Simulation summary

[HISS] diamond-cubic Ge [Fd-3m], Tc on Ge's site, net spin 1 μB at charge 0 and 0 μB at charge -1 (remark: such values missed their lab check): vertical photoluminescence energy for electron capture at charge 0 = 0.68 eV, vertical defect-to-conduction-band transition energy, initial charge -1 = 0.80 eV, vertical emission energy for radiative hole capture at charge state -1 = 0.27 eV, vertical photoionization energy for hole emission from charge state 0 = 0.39 eV
[DD-r2SCAN] beta-Ga2O3 [C2/m], H_i-S_O pair, oxygen site having 3 gallium neighbours, mean distance 1.91 Å, excess of spin-up over spin-down worth 1 μB at charge +2 and 0 μB at charge +1 (remark: one charge is never the lowest (negative U); the pair isn't bound at some charges; such values missed their lab check): vertical photoluminescence energy for electron capture at charge +2 = 2.99 eV, vertical defect-to-conduction-band transition energy, initial charge +1 = 5.13 eV